Calculated properties

Formula; System; Method; Remark; Minimum intra-cluster Mo-Mo bond length [Å]; Nearest-neighbor distance to a surface O atom [Å]; qB(cluster) [e]; Cluster net spin magnetic moment from Hirshfeld analysis [μB]; Adhesion energy from a single-point free-cluster reference at the supported geometry (positive if bound) [eV]
molybdenum cluster (n = 6) on a bare IrO2(110) substrate; lowest-energy 2D structure, lying flat; r2SCAN+rVV10; "may include a change of the surface itself; the thin slab distorts"; 2.36; 1.96; 4.96; 0.2; 21.64